Simulation summary

| Compound | Symmetry | System | lab value | Method | Remark | Result |
|---|---|---|---|---|---|---|
| antiperovskite InSc3N | No. 221 | -4.5% (001) biaxial strain | - | DFT-PBEsol | - | mean density of states in a window of roughly ±0.2 eV centred on EF 0.432 states/eV per atom; strain energy 66.04 meV atom⁻¹; average in-plane stress (σxx + σyy)/2 (tensile > 0) -14.98 GPa |
| Mn2Fe3Ni7 | Fmmm | - | - | MEAM (force field) | - | volume per atom 11.5 A^3/atom |
| NbBi2Y4SbO14 | No. 12 | - | - | DFT-PBEsol | - | calculated minimum direct band gap 2.118 eV |
| NaCuAl2O4 | P-6m2 | - | - | DFT-PBE | - | crystal density 3.914 g/cm3; nearest-neighbor distance averaged over all atoms 1.937 Å; unit-cell edge length a 2.908 Å; c-axis lattice parameter 11.85 Å; mean distance d_avg of the 2 nearest atoms from the Na site 2.098 Å |
| BaFe2ZrO6 | R3 | - | - | DFT-PBEsol | - | crystal density 5.990 g/cm3; nearest-neighbor distance averaged over all atoms 2.027 Å; unit-cell edge length a 5.431 Å; c-axis lattice parameter 14.20 Å; mean distance d_avg of the 6 nearest atoms from the Zr site 2.122 Å |
| manganese(IV) oxide | No. 102 | (001)-plane biaxial strain: +3%, cell clamped out of plane | - | DFT (r2SCAN) | - | nearest-neighbor distance averaged over all atoms 1.886 Å; distance from oxygen to the closest atom in its first coordination shell 1.886 Å; longest O–neighbour distance in the first coordination sphere 1.958 Å |
| cubic Laves phase lanthanum dialuminide | - | - | formation enthalpy -36 kcal/mol (298 K) | DFT-PBEsol | - | formation energy from the elements -0.51 eV/atom |
| orthorhombic tritantalum pentanitride | - | -3% (001) biaxial strain | - | PET-MAD-S 1.6+D3(BJ) (machine-learned potential) | - | strain energy 34.74 meV atom⁻¹; average in-plane stress (σxx + σyy)/2 (tensile > 0) -15.10 GPa |
| bismuth scandium oxide | No. 221 | - | - | MACE-MPA-0 (machine-learned potential) | - | ΔE relative to P4mm 245.5 meV atom⁻¹ |
| Al4In3P5As2 | No. 8 | - | - | PET-MAD-S 1.6+D3(BJ) (machine-learned potential) | - | polycrystalline shear modulus in the Voigt-Reuss-Hill approximation 37.78 GPa; Hill-averaged Young's modulus 96.38 GPa; Hill-averaged Poisson ratio 0.276; calculated Vickers hardness (empirical relation) 5.704 GPa; longitudinal sound velocity vl (polycrystalline) 5.580 km s⁻¹; transverse elastic wave velocity in the polycrystal 3.105 km s⁻¹ |
| SnGeO4 | No. 65 | +1.5% (010) biaxial strain | - | CHGNet 0.3.0 (machine-learned potential) | without LO-TO splitting | top zone-centre optical mode 699 cm-1 |
| CuW | No. 51 | - | - | DFT (r2SCAN) | - | mean density of states in a window of roughly ±0.2 eV centred on EF 0.557 states/eV per atom; average vF 4.888 10⁵ m/s |